| formula | space group | functional | remark | λxx at 295 K from ρλ divided by the phonon-limited resistivity, along a [nm] | electron MFP at 295 K from the ρλ product and phonon-limited resistivity (ρλ/ρ), yy, along b [nm] | electron mean free path at 295 K (zz), ρλ divided by phonon-limited resistivity [nm] | electron MFP weighted by current contribution, xx component along a, T = 295 K [nm] | current-weighted electron mean free path at 295 K, yy, along b [nm] | current-weighted mean free path λzz at 295 K [nm] |
|---|---|---|---|---|---|---|---|---|---|
| Ni3Sn4 | #12 | r²SCAN + SOC + Boltzmann transport | the same calculation in r2SCAN missed its lab check | 10.1 | 11.0 | 10.2 | 11.3 | 12.2 | 11.1 |